First-principles data

| Crystal | Symmetry | System | Functional | Remark | Bond angle N-C-C [degrees] |
|---|---|---|---|---|---|
| beta-trisilicon tetranitride | P6_3/m | substitutional C on the Si site complexed with substitutional C on the Si site (C_Si–C_Si), charge -4, C1 but nearly Cs symmetry, atom: the defect's C nearest to N, with 1 N and 1 C as neighbours | r²SCAN | the structure may be metastable in r2SCAN; further local modes may be missing | 174 |